Computed values

Compound	Case	Functional	Remark	Result
thermally activated (plasma-free) ALD of Al₃Ti on Al₃Ti(110) with Al termination, half-cycles in the order Ti(C₆H₆)₂, Al(CH₃)₃	doses: 10 Pa for 2 s then 100 Pa for 10 s, with 5 s purges	a mean-field microkinetic model on r²SCAN+rVV10//rev-vdW-DF2 (worse than guessing on published processes)	this model missed its lab check; the model has no sink for the precursor's carbon, so any that stays limits growth; saturation is unsure, as dense layers rebuild the surface; the cycles deposit an excess of the co-reactant's metal, with solid C favoured; the co-reactant alone keeps depositing its own metal	net Al growth per cycle at 400 °C 42 atoms/nm²; net Ti growth per cycle at 400 °C 0.00 atoms/nm²
thermal ALD of IrAl on Al/Ir-terminated IrAl(110) from Ir(acac)3, then Al(CH3CH(CH2)CH3)3	doses: 10 Pa for 2 s then 100 Pa for 10 s, with 5 s purges, acac: acetylacetonate	a mean-field microkinetic model on r²SCAN+rVV10//rev-vdW-DF2 (worse than guessing on published processes)	this model missed its lab check; the model has no sink for the precursor's carbon, so any that stays limits growth; no growth of IrAl, with solid Al2O3 favoured; that may be false, as this functional puts deposition too far uphill; not yet steady	net Al growth per cycle at 300 °C 0.015 atoms/nm²; net Ir growth per cycle at 300 °C 0.00 atoms/nm²
thermally activated (plasma-free) ALD of Al₃Ta on Al₃Ta(110) with Al termination, half-cycles in the order TaF₅, Al(C₂H₅)₃	doses: 10 Pa for 2 s then 100 Pa for 10 s, with 5 s purges	a mean-field microkinetic model on r²SCAN+rVV10//rev-vdW-DF2 (worse than guessing on published processes)	this model missed its lab check; no growth of Al3Ta, with solid TaC favoured; that may be false, as this functional puts deposition too far uphill; not yet steady	net Al growth per cycle at 100 °C -0.023 atoms/nm²; net Ta growth per cycle at 100 °C 0.021 atoms/nm²
thermal ALD of NiAl on Al/Ni-terminated NiAl(110) from Ni(CH2CHCH2)Cp, then AlH3(N(CH3)3)	doses: 10 Pa for 2 s then 100 Pa for 10 s, with 5 s purges	a mean-field microkinetic model on rev-vdW-DF2 (worse than guessing on published processes)	this model missed its lab check; the model has no sink for the precursor's carbon, so any that stays limits growth; the cycles deposit an excess of the co-reactant's metal, with solid Al4C3 favoured; the co-reactant alone keeps depositing its own metal	net Al growth per cycle at 100 °C 1.4e+06 atoms/nm²; net Ni growth per cycle at 100 °C 0.015 atoms/nm²